Calculated properties

When Rh6Ir2Cu [C2/m] is calculated with r2SCAN meta-GGA, the hyperbolic window width is 0.00 eV and the absorptive part ε_2 of the interband dielectric function averaged from 800 to 2500 nm is 132.
We ran r2SCAN+rVV10 on AgIr4Te8 [F-43m] and found that its modulus of elasticity in shear is 14.7 GPa, its Young's modulus is 40.7 GPa, its Poisson ratio is 0.38, its density is 9.13 g/cc, its B is 58.7 GPa and its universal anisotropy is 0.06.